Crystal; Symmetry; Case; Theory; Remark; Isotropic hyperfine coupling constant of ¹⁷⁷Hf [MHz]; ¹⁷⁷Hf anisotropic hyperfine parameter b (A∥ = a + 2b) [MHz]
monoclinic HfO2; P21/c; Ta on Hf's site, charge 0, spin 1/2, about C1 symmetry, nucleus: Hf with 7 O at 2.04 to 2.26 Å, 3.29 Å from the atom with the most spin; DD-PBE0 on HSE06 geometries; "hardly checked against measurements for such a metal; the isotropic part lacks core polarization"; 7.07; 0.26